{"compound": "Ni2ZrSb", "space_group": "P63/mmc", "method": "DFT-r2SCAN", "stiffness coefficient c11 [GPa]": 266, "stiffness coefficient c12 [GPa]": 144, "stiffness coefficient c13 [GPa]": 105, "stiffness coefficient c33 [GPa]": 211, "stiffness coefficient c44 [GPa]": 75.9}
{"compound": "SrLaFeO4", "space_group": "I4mm", "method": "DFT-HSE06", "calculated VBM–CBM gap [eV]": 3.59}
{"compound": "RbAgCeBr6", "space_group": "P-31c", "method": "r²SCAN+rVV10", "formation energy from the elements [eV/atom]": -1.51}
{"compound": "TiRuAl2", "space_group": "F-43m", "method": "DFT-r2SCAN", "bulk/shear modulus ratio": 2.77, "P-wave velocity V_P [km/s]": 6.62, "transverse wave speed c_T [km/s]": 3.27, "mean sound speed [km/s]": 3.67, "Debye temperature θ_D [K]": 450, "minimum lattice contribution to the thermal conductivity [W/(m K)]": 1.2}
{"compound": "La2TiVN5", "space_group": "Cmc21", "method": "DFT-r2SCAN", "principal EFG component V_zz at the Ti site [×10²¹ V/m²]": 4.42, "electric field gradient asymmetry η at the titanium nucleus": 0.80, "unsigned quadrupole coupling constant (QCC) of Ti [MHz]": 26.4, "frequency of the uppermost Ti NQR line [MHz]": 5.28, "principal EFG component V_zz at the V site [×10²¹ V/m²]": -4.28, "electric field gradient asymmetry η at the vanadium nucleus": 0.80}
{"compound": "CaYPd5Ge2", "space_group": "P4/mmm", "method": "DFT-r2SCAN", "Re ε_r at 633 nm wavelength": -10, "ε_2 at 633 nm": 15}
{"compound": "Cs2TlVI6", "space_group": "C2/m", "method": "r²SCAN+U+rVV10", "principal EFG component V_zz at the V site [×10²¹ V/m²]": 7.02, "electric field gradient asymmetry η at the vanadium nucleus": 0.00, "unsigned quadrupole coupling constant (QCC) of V [MHz]": 8.83, "frequency of the uppermost V NQR line [MHz]": 1.89}
{"compound": "cobalt blue (CoAl2O4)", "method": "r²SCAN+U", "energy separation to the next valence band of the same spin [eV]": 0.20}
{"compound": "Ca2Zn2P3", "space_group": "C2/m", "method": "DFT-r2SCAN", "stiffness coefficient c46 [GPa]": -5.3}
{"compound": "ilmenite-type MnSnO3", "method": "r²SCAN+U", "formation energy from the elements [eV/atom]": -1.98}
{"compound": "Mg2TaIr3", "space_group": "Cmmm", "method": "DFT-r2SCAN", "volume [A^3/atom]": 15.2}
{"compound": "BaAgPuTe3", "space_group": "Cmcm", "method": "r²SCAN+rVV10 shifted to the HSE06 gap", "calculated absorption onset relative to the band gap [eV]": 0.56, "photon energy hν at the 10 per micron onset of direct absorption [eV]": 2.02, "direct contribution to the absorption coefficient at 589 nm [per μm]": 12, "ideal PCE at 0.5 μm absorber thickness (direct transitions only) [%]": 18.5}
{"compound": "YScS3", "space_group": "Pnma", "method": "r²SCAN + SOC", "valence-band spin splitting Δ_v [meV]": 0.00, "valence-band spin-splitting constant [eV Å]": 0.00, "conduction band spin-splitting energy [meV]": 0.00, "conduction band spin splitting parameter α_c [eV Å]": 0.00}
{"compound": "Au8Ge2Bi", "space_group": "C2/m", "method": "DFT-r2SCAN", "maximum ρλ over the transport axes [×10⁻¹⁶ Ω m²]": 21.5}
{"compound": "Fr2EuF4", "space_group": "I4/mmm", "method": "DFT-r2SCAN", "unscreened Drude plasma energy [eV]": 1.06, "lowest bare plasma energy over all polarisations [eV]": 0.98, "lowest-energy plasmon [eV]": 0.68, "interband absorption onset energy [eV]": 2.54, "transparency window width above the plasmon energy [eV]": 1.86, "total solar absorptance of an opaque surface [%]": 94}
{"compound": "LaPtCrO6", "space_group": "P-31c", "method": "r²SCAN shifted to the HSE06 gap", "static index of refraction (electronic only)": 3.08, "electronic contribution to the dielectric constant": 9.50, "refractive index at 589 nm": 1.83, "zero-frequency electronic birefringence Δn(0)": 0.756, "double refraction for 589 nm light": 0.602, "photon energy hν at the 1 per micron onset of direct absorption [eV]": 1.07}
{"compound": "La3NiPt2Zn3", "space_group": "P-62m", "method": "DFT-r2SCAN", "shear modulus [GPa]": 25.5, "Young modulus [GPa]": 69.5, "ν": 0.36, "ρ_calc [g/cm³]": 9.24, "bulk modulus B [GPa]": 81.8, "universal anisotropy index A^U": 0.76}
{"compound": "Ti2PdIn", "space_group": "P21/m", "method": "DFT-r2SCAN", "largest magnetic moment from the spin density integrated over an atomic sphere [μB]": 1.03}
{"compound": "CaPtInGa", "space_group": "C2/m", "method": "DFT-r2SCAN", "maximum ρλ over the transport axes [×10⁻¹⁶ Ω m²]": 20.7}
{"compound": "LiTl2BSe4", "space_group": "I-4", "method": "r²SCAN+rVV10", "electron occupation of the 6s subshell per thallium atom": 1.6, "occupied Tl 6s band centre relative to the VBM [eV]": -5.21, "electron occupation of the 6p subshell per thallium atom": 1.2, "electron occupation of the 2p subshell per boron atom": 2.4, "electron occupation of the 4p subshell per selenium atom": 4.4, "occupied Se 4p band centre relative to the VBM [eV]": -2.72}
{"compound": "CrMn2Ni9", "space_group": "P4/mmm", "method": "DFT-r2SCAN", "unscreened Drude plasma energy [eV]": 3.84, "lowest bare plasma energy over all polarisations [eV]": 3.44, "lowest-energy plasmon [eV]": 7.84, "total solar absorptance of an opaque surface [%]": 36, "visible light transmittance of a 10 nm film [%]": 12, "hyperbolic window width [eV]": 0.00}
{"compound": "CaFeB", "space_group": "P4/nmm", "method": "r²SCAN+rVV10", "volume [A^3/atom]": 17.6}
{"compound": "Pr3Si6N11", "space_group": "P4bm", "method": "DFT-r2SCAN", "E(VB) − E(VB−1) [eV]": 0.14}
{"compound": "Y6Mg2C", "space_group": "C2/m", "method": "DFT-r2SCAN", "density of states at the Fermi level [per eV per atom]": 0.43}